DFT results

r2SCAN+rVV10 run on bismuth osmium oxide Bi5Os2O12 in C2/m finished: density = 9.79 g/cm³, energy above competing phases = 59 meV/atom, cohesive energy = 4.63 eV/atom
r2SCAN run on KGdPdO3 in C2/m finished: density = 6.51 g/cm³, energy above competing phases = 96 meV/atom, cohesive energy = 4.99 eV/atom
PBEsol run on jagüéite (Cu2Pd3Se4) finished: density = 8.32 g/cm³, energy above competing phases = 4 meV/atom, states at Fermi level = 0.24 per eV per atom [experiment: density = 8.02 g/cm³ (jagueite, natural, slightly Ag-bearing, X-ray density)]
r2SCAN+rVV10 run on Ge3Te4 in P212121 finished: density = 5.63 g/cm³, energy above competing phases = 72 meV/atom, cohesive energy = 3.16 eV/atom
r2SCAN+D4 run on Ge4Se9 in Pca21 finished: density = 4.31 g/cm³, energy above competing phases = 4 meV/atom
r2SCAN+rVV10 run on CdZn2O3 in Cmc21 finished: density = 6.21 g/cm³, energy above competing phases = 35 meV/atom, cohesive energy = 3.72 eV/atom
r2SCAN run on intermetallic Cu6Al5 in Cmm2 finished: density = 5.88 g/cm³, energy above competing phases = 20 meV/atom, cohesive energy = 3.97 eV/atom, states at Fermi level = 0.18 per eV per atom
r2SCAN+rVV10 run on silver bismuth oxide Ag4Bi2O5 in Pnna finished: density = 8.79 g/cm³, energy above competing phases = 7 meV/atom, cohesive energy = 3.61 eV/atom
r2SCAN run on intermetallic Nb3W5 in R3m finished: density = 15.05 g/cm³, energy above competing phases = -1 meV/atom, cohesive energy = 7.45 eV/atom, states at Fermi level = 0.44 per eV per atom
r2SCAN+D4 run on BiGeTe3 in R-3 finished: density = 6.41 g/cm³, energy above competing phases = -35 meV/atom
r2SCAN run on Ba2PrSbO6 in R-3 finished: density = 6.57 g/cm³, energy above competing phases = -80 meV/atom [experiment: Ba2PrSbO6 (Fm-3m): density = 6.676 g/cm³]
r2SCAN run on rhodium boride Rh5B4 in P63/mmc finished: density = 9.57 g/cm³, energy above competing phases = -5 meV/atom, cohesive energy = 6.19 eV/atom, states at Fermi level = 0.43 per eV per atom [experiment: density = 9.6 g/cm³ (hexagonal, theoretical density from lattice)]